Computed values

When the encounter complex of AlF3 and SiHCl preceding the gas-phase insertion that yields Al(SiHClF)F2 (calculated as a singlet) is calculated with PW6B95-D3(BJ)//ωB97X-D3(BJ) (remark: not checked against measurements), the relative enthalpy at 298 K (vs. separated reactants) is -135.5 kJ/mol. We ran PBE0-D3(BJ)//ωB97X-D3(BJ) on the product complex of the gas-phase protolysis Rh(EtCp)(CO)2 + N2H4 → Rh(NH2NH)(CO)2 + EtCpH (singlet; EtCpH: 1-ethylcyclopentadiene) (remark: not checked against measurements) and found that its relative enthalpy at 298 K (vs. separated reactants) is 52.9 kJ/mol. We ran r²SCAN-D4//ωB97X-D3(BJ) on the entrance-channel complex of the protolysis IrCl3(g) + (CH3)3CNH2(g) → Ir((CH3)3CNH)Cl2(g) + HCl(g) (spin multiplicity 3) (remark: not checked against measurements; strong spin-orbit coupling is left out) and found that its relative enthalpy at 298 K (vs. separated reactants) is -183.9 kJ/mol. When the product complex of the gas-phase reaction CoCp2 + SiF(OSiH3)3 → CoCpF + Si(OSiH3)3(cyclo[CHCHCHCHCH]) (doublet; second reactant: a molecular model of a fluoride; surface modeled: silica) is calculated with PW6B95-D3(BJ)//ωB97X-D3(BJ) (remark: not checked against measurements), the relative enthalpy at 298 K (vs. separated reactants) is 139.1 kJ/mol. We ran ωB97M-V//ωB97X-D3(BJ) on the product complex of the gas-phase abstraction Ti(N(CH3)2)2Cl2 + OH → Ti(CH3NCH2)(N(CH3)2)Cl2 + H2O (doublet state) (remark: not checked against measurements) and found that its relative enthalpy at 298 K (vs. separated reactants) is -261.9 kJ/mol. When the encounter complex of BCl3 and GeH2 preceding the gas-phase insertion that yields BCl2GeH2Cl (calculated as a singlet) is calculated with ωB97M-V//ωB97X-D3(BJ) (remark: not checked against measurements), the relative enthalpy at 298 K (vs. separated reactants) is -70.5 kJ/mol. When the product complex for the gas-phase protonolysis reaction Ru(OH)2F3 + H2O → Ru(OH)3F2 + HF (doublet state) is calculated with PW6B95-D3(BJ)//ωB97X-D3(BJ) (remark: not checked against measurements), the relative enthalpy at 298 K (vs. separated reactants) is -73.2 kJ/mol. When the pre-reactive complex for the protonolysis reaction Ga(C2H5)(CH3O)2 + CH3OH → Ga(CH3O)3 + C2H6 in the gas phase (calculated as a singlet) is calculated with PBE0-D3(BJ)//ωB97X-D3(BJ) (remark: not checked against measurements), the relative enthalpy at 298 K (vs. separated reactants) is -64.3 kJ/mol. When the post-reaction complex of the ligand exchange BH(CH3)2 + AlH3 → BH2CH3 + AlH2(CH3) in the gas phase (calculated as a singlet) is calculated with PW6B95-D3(BJ)//ωB97X-D3(BJ) (remark: not checked against measurements), the relative enthalpy at 298 K (vs. separated reactants) is -138.8 kJ/mol. We ran PW6B95-D3(BJ)//ωB97X-D3(BJ) on the reactant complex of the gas-phase ligand exchange WH2F4 + AlH3 → WH3F3 + AlH2F (singlet) (remark: not checked against measurements) and found that its relative enthalpy at 298 K (vs. separated reactants) is -115.9 kJ/mol. We ran r²SCAN-D4//ωB97X-D3(BJ) (ωB97X-V for some structures) on the post-reaction complex of the ligand exchange WH2(O)Cl2 + AlH3 → WH3(O)Cl + AlH2Cl in the gas phase (calculated as a singlet) (remark: not checked against measurements) and found that its relative enthalpy at 298 K (vs. separated reactants) is -171.4 kJ/mol. When the pre-reactive complex for gas-phase ligand exchange between NbI5 and SiH(CH3)3 to form NbHI4 and SiI(CH3)3 (calculated as a singlet) is calculated with ωB97M-V//ωB97X-D3(BJ) (remark: not checked against measurements), the relative enthalpy at 298 K (vs. separated reactants) is -49.2 kJ/mol. When the reactant complex of the gas-phase ligand exchange PtF6 + SiH2Cl2 → PtClF5 + SiH2ClF (triplet) is calculated with r²SCAN-D4//ωB97X-D3(BJ) (remark: not checked against measurements; strong spin-orbit coupling is left out), the relative enthalpy at 298 K (vs. separated reactants) is -41.6 kJ/mol. We ran r²SCAN-D4//ωB97X-D3(BJ) on an intermediate of the gas-phase reaction Al(CH3CH(CH3)O)(CH3)2 + Si(OH)3(Si(OH)3) → Al(CH3CH(CH3)O)(Si(OH)3)(CH3) + Si(OH)3(CH3) (singlet, whose only reacting bonds are the old Si-Si and the new Si-C; second reactant: a molecular model of an oxygen vacancy, which is an Si-Si bond; surface modeled: silica) (remark: not checked against measurements) and found that its relative enthalpy at 298 K (vs. separated reactants) is -124.9 kJ/mol. We ran ωB97M-V//ωB97X-D3(BJ) on an intermediate of the gas-phase oxidative addition TaHCp2 + SiH4 → TaH2(SiH3)Cp2 (triplet, with both the old and the new bonds) (remark: not checked against measurements; strong spin-orbit coupling is left out) and found that its relative enthalpy at 298 K (vs. separated reactants) is 76.9 kJ/mol. We ran PBE0-D3(BJ)//ωB97X-D3(BJ) on an intermediate of the gas-phase ligand exchange MoI4 + BCl3 → MoClI3 + BCl2I (triplet, with both the old and the new bonds) (remark: not checked against measurements) and found that its relative enthalpy at 298 K (vs. separated reactants) is 10.9 kJ/mol. We ran PW6B95-D3(BJ)//ωB97X-D3(BJ) on the product complex of the gas-phase ligand exchange Ni(CH2CHCH2)Cp + SiH(CH3)3 → NiHCp + Si(CH2CHCH2)(CH3)3 (calculated as a singlet) (remark: not checked against measurements) and found that its relative enthalpy at 298 K (vs. separated reactants) is -8.1 kJ/mol. When the reactant complex of the gas-phase reaction MoO2(acac)2 + cyclo[NHSiH2NHSiH2] → MoO2(cyclo[NSiH2NHSiH2])(acac) + Hacac (singlet; second reactant: a molecular model of a silazane ring of two Si; surface modeled: silicon nitride; Hacac: acetylacetone (enol), acac: acetylacetonate) is calculated with r²SCAN-D4//ωB97X-D3(BJ) (remark: not checked against measurements; a structure keeps a stray imaginary mode), the relative enthalpy at 298 K (vs. separated reactants) is -32.8 kJ/mol. We ran PW6B95-D3(BJ)//ωB97X-D3(BJ) on an intermediate in the homogeneous gas-phase conversion of MoOCl3 and N2H4 into MoO(NH2NH)Cl2 and HCl via protolysis (doublet, whose only reacting bonds are the old H-N and the new Mo-N, off the path) (remark: not checked against measurements) and found that its relative enthalpy at 298 K (vs. separated reactants) is -29.2 kJ/mol. We ran PW6B95-D3(BJ)//ωB97X-D3(BJ) on the post-reaction complex of the ligand exchange RhF6 + TiCl4 → RhClF5 + TiCl3F in the gas phase (2S + 1 = 4) (remark: not checked against measurements) and found that its relative enthalpy at 298 K (vs. separated reactants) is -216.1 kJ/mol. We ran ωB97M-V//ωB97X-D3(BJ) on the reactant complex of the gas-phase protolysis Pt(CH3)CpCl2 + HCl → PtCpCl3 + CH4 (calculated as a singlet) (remark: not checked against measurements) and found that its relative enthalpy at 298 K (vs. separated reactants) is -31.7 kJ/mol. We ran r²SCAN-D4//ωB97X-D3(BJ) on the product complex of the gas-phase ligand exchange SiH3N(CH3)2 + Ga(CH3)3 → SiH2(CH3)(N(CH3)2) + GaH(CH3)2 (singlet) (remark: not checked against measurements) and found that its relative enthalpy at 298 K (vs. separated reactants) is -96.2 kJ/mol. We ran ωB97M-V//ωB97X-D3(BJ) on the pre-abstraction complex for Al(CH3)2Cl + O → Al(CH2)(CH3)Cl + OH (gas phase) (spin multiplicity 3) (remark: not checked against measurements) and found that its relative enthalpy at 298 K (vs. separated reactants) is -144.0 kJ/mol. When the pre-reactive complex for gas-phase ligand exchange between WBr5 and SiH2I2 to form WBr4I and SiH2BrI (doublet state) is calculated with r²SCAN-D4//ωB97X-D3(BJ) (remark: not checked against measurements; strong spin-orbit coupling is left out), the relative enthalpy at 298 K (vs. separated reactants) is 1.3 kJ/mol. We ran ωB97M-V//ωB97X-D3(BJ) on the product complex of the gas-phase reaction Ru(dmpd)2 + Si(NH2)4 → Ru(dmpd)(NH2) + Si(NH2)3(CH(C(CH2)(CH3))2) (singlet; second reactant: a molecular model of an amino group; surface modeled: silicon nitride; dmpd: 2,4-dimethylpentadienyl) (remark: not checked against measurements) and found that its relative enthalpy at 298 K (vs. separated reactants) is 135.4 kJ/mol. When an intermediate of the gas-phase addition CrO2Cl2 + NH3 → Cr(NH2O)(OH)Cl2 (singlet, whose only reacting bonds are the old H-N and the new N-O) is calculated with PW6B95-D3(BJ)//ωB97X-D3(BJ) (remark: not checked against measurements; spin-contaminated), the relative enthalpy at 298 K (vs. separated reactants) is 17.1 kJ/mol. We ran PBE0-D3(BJ)//ωB97X-D3(BJ) on the product complex of the gas-phase protolysis W((CH3)3CN)2(N(CH3)2)2 + CH3OH → W((CH3)3CN)2(N(CH3)2)(CH3O) + HN(CH3)2 (calculated as a singlet) (remark: not checked against measurements) and found that its relative enthalpy at 298 K (vs. separated reactants) is -66.6 kJ/mol. We ran PBE0-D3(BJ)//ωB97X-D3(BJ) on the ReCl5···SiHCl3 precursor complex on the gas-phase silylation pathway to Re(SiCl3)Cl4 + HCl (spin multiplicity 3) (remark: not checked against measurements; strong spin-orbit coupling is left out) and found that its relative enthalpy at 298 K (vs. separated reactants) is -12.8 kJ/mol. We ran PW6B95-D3(BJ)//ωB97X-D3(BJ) on the pre-reaction adduct of Ti(N(CH3)2)4 and H2O2 on the gas-phase protolysis path yielding Ti(N(CH3)2)3(OOH) + HN(CH3)2 (calculated as a singlet) (remark: not checked against measurements) and found that its relative enthalpy at 298 K (vs. separated reactants) is -30.0 kJ/mol. When the post-reaction complex of the ligand exchange Ni(CH2CHCH2)2 + SiCl(CH3)3 → Ni(CH2CHCH2)Cl + Si(CH2CHCH2)(CH3)3 in the gas phase (calculated as a singlet) is calculated with r²SCAN-D4//ωB97X-D3(BJ) (remark: not checked against measurements), the relative enthalpy at 298 K (vs. separated reactants) is -4.8 kJ/mol. When the product complex of the gas-phase ligand exchange Cu(dmap)2 + SiH(CH3)3 → CuH(dmap) + Si(CH3)3(OCH(CH2N(CH3)2)(CH3)) (doublet; dmap: 1-dimethylamino-2-propoxide) is calculated with ωB97M-V//ωB97X-D3(BJ) (remark: not checked against measurements), the relative enthalpy at 298 K (vs. separated reactants) is -58.6 kJ/mol. We ran r²SCAN-D4//ωB97X-D3(BJ) on the pre-reactive complex for the protonolysis reaction Al(CH3)3 + CH3SH → Al(CH3S)(CH3)2 + CH4 in the gas phase (calculated as a singlet) (remark: not checked against measurements) and found that its relative enthalpy at 298 K (vs. separated reactants) is -60.1 kJ/mol.